Simulation summary

Q: What does r²SCAN+rVV10 give for the (001) facet of La₂SnSb₃ in P4̄m2, No. 115?
A: The surface energy is 0.62 J/m².

Q: What does Tsu-Esaki tunnelling with the PBEsol/HSE06 barrier and PBEsol band mass give for the HfN electrode on a bilayer dielectric of 2.6-nm-thick HfO₂ and 0.5-nm-thick SiO₂ with 1 carbon and 2 nitrogen atoms in the oxygen plane, 3 gallium in the contact plane and 3 carbon plus 1 unoccupied site(s) in the second plane?
A: The log10 of the gate leakage is -4.48 A/cm².

Task: estimate the DFT (r2SCAN) result for Ba2La6Sb7 in Fm-3m.
Answer: formation energy -1.24 eV per atom

Q: What does HSE06 momentum matrix elements and transition energies give for the Na–S complex in Al₃₂In₄N₃₆?
A: The radiative electron capture coefficient is 0.130 10⁻¹³ cm³/s.

Q: What does DFT (r2SCAN) give for Mo₂CuAl₅ in P4̄m2, No. 115?
A: The volume is 14.4 Å³ per atom.

Task: estimate the DFT-PBE result for the (211) facet of BaZn in Pm3̄m, No. 221.
Answer: work function 2.49 eV

Task: estimate the DFT (r2SCAN) result for Si: the Si(001) surface with 1 B and 2 Si added, structure ac90ab.
Answer: energy from the start -0.67 eV

Task: estimate the r²SCAN+D4 result for Bi₂ThO₄Cl₂ in I4/mmm, No. 139.
Answer: electron effective mass 0.47 electron masses

Q: What does DFT (r2SCAN) give for anti-CdI2-type ditantalum carbide?
A: The formation energy is -0.70 eV per atom.
In experiments on it, the formation enthalpy is -197.5 kJ/mol (298 K).

Q: What does r²SCAN+rVV10 give for Rb₂LiAlCl₆ in Fm3̄m, No. 225?
A: The hole self-trapping energy is 0.70 eV and the depth of the self-trapped hole's level is 2.33 eV.

Task: estimate the BEEF-vdW result for CaTbAl₄ in R3̄m, No. 166 (remark: 4f moments left out).
Answer: magnetic moment 0.00 μB per atom

Q: What does DFT (r2SCAN) give for Na₂Cd(CO₃)₂ in R3̄, No. 148?
A: The density is 3.66 g/cm³, the energy above competing phases is 6 meV/atom and the cohesive energy is 4.91 eV/atom.